Computed values

With DFT-PBEsol, we obtain for a single Cu adatom on Ru(0001) with Ga in a quarter of its top layer (remark: the added element's arrangement is assumed) a closest Ru separation at the energetically most favourable adsorption site of 2.52 Å, an adatom height at the lowest-energy site, relative to the outermost atom of the clean surface of 1.73 Å, a net atomic charge from Bader analysis at the most stable site of 0.04 e and an adatom local spin magnetic moment, magnitude, by Hirshfeld analysis at the energetically most favourable site of 0.00 Bohr magnetons.